Calculations on a Zn atom (bonded to 4 O; 2.42 Å from the defect) at an O vacancy holding two H (charge +2; as one H on metal and a hydroxyl; the missing O was bonded to 1 Ga and 3 Zn; nearest metals Zn at 1.8 Å, Zn at 1.9 Å, Zn at 2.7 Å, Ga at 3.1 Å and In at 3.4 Å) in InGaZnO₄ with an amorphous structure with r²SCAN (remark: such values missed their lab check; a learned potential made the glass) yield a quadrupole coupling C_Q of ⁶⁷Zn of 14.4 MHz and a field-gradient asymmetry η of 0.78.